PBEsol on HSE06 geometries gives the N_O-Nb_Hf associate in monoclinic HfO2 (charge +1, spin 1/2, on the O site with 3 Hf at a mean 2.08 Å, about C1 symmetry, nucleus: Hf with 6 O at 2.02 to 2.25 Å and 1 N at 2.23 Å, 2.23 Å from the atom with the most spin) (remark: this charge is never the stable one) an atomic spin population (Voronoi partitioning) of -0.005 electrons.